r2SCAN predicts that an oxygen vacancy in a TiN(001)/m-HfO2(010)/TiN(001) electrode stack (interface #1, 9.9 Å from the electrode's outermost atomic layer, in the monoclinic phase of HfO2, CN = 3 (Hf), 9.4×10¹³/cm²) (remark: one site in one model; not checked against measurements) has an E_f(EF,electrode) relative to molecular O2 of 6.82 eV, a ΔE_scav for this O taking an inner N site of the electrode, with the N displaced towards or into the interface, negative if favorable of 6.91 eV, an oxygen scavenging energy of this site, with the O filling an existing N vacancy of the electrode (negative = favorable) of 2.25 eV and an O transfer energy from this site to the nearer interface (negative = favourable) of 0.70 eV.